Calculated properties

We ran optB88-vdW//rev-vdW-DF2 on the reaction CH3C(CH)CHC(CH)CH3* → CH3C(C)CHC(CH)CH3* + H* on Ru(10-15) (remark: the same calculation in rev-vdW-DF2 missed its lab check) and found that its Ea from the adsorbed reactant is 0.37 eV.

We ran RPBE//rev-vdW-DF2 on SiCl3CH2CHCH2(ads) → SiCl2CH2CHCH2(ads) + Cl(ads) on CoSi(100) with mixed Co/Si termination (remark: an adsorbed state has a lower form, perhaps behind a barrier; DFT didn't follow the whole path) and found that its Ea from the adsorbed reactant is 0.45 eV.

We ran optB88-vdW//rev-vdW-DF2 on the elementary step Ir(CH2CCH2)(CO)3* + * → Ir(CO)3* + CH2CCH2* on Ir(211) (remark: the same calculation in rev-vdW-DF2 missed its lab check) and found that its Ea from the adsorbed reactant is 0.37 eV.

We ran r²SCAN+rVV10//rev-vdW-DF2 on the reaction HCOOH* → COOH* + H* on Mo(111) (remark: the same calculation in rev-vdW-DF2 missed its lab check) and found that its Ea from the adsorbed reactant is 0.37 eV and its transition-state energy referenced to the vapour-phase reactant is -1.60 eV.

When the reaction CH2C(CH)OH* → CH2C(CH)O* + H* on Rh(111) is calculated with optB88-vdW//rev-vdW-DF2 (remark: the same calculation in rev-vdW-DF2 missed its lab check), the Ea from the adsorbed reactant is 0.88 eV.

When Ti(CH3)Cl2* → TiCl2* + CH3* on the Si-terminated C49-TiSi2(021) surface (a < c < b) is calculated with r²SCAN+rVV10//rev-vdW-DF2 (remark: the same calculation in rev-vdW-DF2 missed its lab check; the surface itself rearranges), the Ea from the adsorbed reactant is 0.27 eV.

When the surface reaction SiClCH3(a) → SiCH3(a) + Cl(a) on the Si termination of hexagonal MoSi2(10-11) is calculated with r²SCAN+rVV10//rev-vdW-DF2 (remark: the same calculation in rev-vdW-DF2 missed its lab check; the saddle has no imaginary mode on a rigid slab; the surface itself rearranges), the Ea from the adsorbed reactant is 0.14 eV.